1. MgCdHg₂S₄ (space group P4̄m2): vdW-DF2 MgCd₃S₄–MgHg₃S₄ mixing energy (P4̄m2 endmembers as reference) 1.754 meV/atom
2. Mg2Cd5HgS8 (space group Fmm2): rev-vdW-DF2 (remark: doubtful: it includes the strain energy of another functional's geometry) MgCd₃S₄–MgHg₃S₄ mixing energy (P4̄m2 endmembers as reference) 0.657 meV/atom